Simulation summary

According to optB88-vdW on rev-vdW-DF2 geometries, an ordered monolayer of the phosphonic acid C11H25O4P (R-PO(OH)2 → RPO3H* + H*, R = 11-hydroxyundecyl, H* on a surface anion) on bare α-Al2O3(0001) (3.41 molecules per nm², 2 per cell) (remark: this kind of calculation missed its lab check; such changes were mostly too negative; protons moved, so the layer isn't quite the equation's product; includes a rearrangement of the surface) has a ΔWF upon coating (vacuum-level offset, band bending not included) of 0.34 eV. At the rev-vdW-DF2 level, an ordered monolayer of the sulfonic acid C18H38O3S (R-SO3H → RSO3* + ½ H2, R = octadecyl) on bare Cu(100) (5.26 molecules per nm², 2 per cell) (remark: this kind of calculation missed its lab check; such changes were mostly too negative) shows a work function difference (coated minus uncoated) of -0.62 eV.